Calculated properties

r2SCAN run on AlFeMn2Zr2 (Cmcm) finished: net magnetization = 0.00 μB/atom
r2SCAN run on Al5O6(AsO4) (P1) finished: net magnetization = 0.00 μB/atom
r2SCAN+rVV10 run on BaMg4Te5 (P2_13) finished: enthalpy of formation = -1.19 eV/atom
r2SCAN+rVV10 run on FeHfO6Sr2 (C2/m) finished: net magnetization = 0.00 μB/atom
the study of doping limits (r2SCAN+rVV10, against HSE06's band edges) run on SiP (Cmc21) finished: E_F − E_V at the p-type doping limit = -0.30 eV, n-type Fermi-level limit below E_C = -0.49 eV, larger of the n-type and p-type doping limits = -0.30 eV
r2SCAN run on CuAlSi2TeS5 (P2) finished: crystallographic density D_x = 3.37 g/cm3, energy relative to competing phases = 75 meV per atom, E_coh = 4.05 eV/atom
HSE06 run on F20GeMgZn8 (Cm) finished: crystallographic density D_x = 4.59 g/cm3
r2SCAN run on AgAlSe4Sn (I-4) finished: enthalpy of formation = -0.60 eV/atom
LDA run on Co2GeSi (P2_1), compare: mixture finished: LDA equilibrium volume = 10.94 Å³/atom, LDA formation energy = -0.526 eV/atom
r2SCAN run on Ba8O24Ta7 (P-3m1) finished: net magnetization = 0.00 μB/atom
r2SCAN run on HgO8Sr7 (Fm-3m) finished: V/N = 16.8 Å³/atom
HSE06 run on magnesium difluoride (P-3m1) finished: net magnetization = 0.00 μB/atom